{"compound": "InGaZnO4 (amorphous)", "system": "O atom (bonded to 1 In, 1 Ga and 1 Zn; 3.21 Å from the defect) at an O vacancy holding two H (charge 0; as two H on metals; the missing O was bonded to 2 In and 1 Zn; nearest metals In at 2.0 Å, In at 2.4 Å, Zn at 3.2 Å, Ga at 3.3 Å and Ga at 3.6 Å)", "method": "r²SCAN", "remark": "not checked against measurements; a learned potential made the glass; with the core hole its sign may differ", "initial-state oxygen 1s core-electron binding energy minus its mean value in the film without defects [eV]": -0.46, "initial-state O 1s core-level shift (CLS) from the same atom's binding energy in the pristine structure [eV]": 0.04}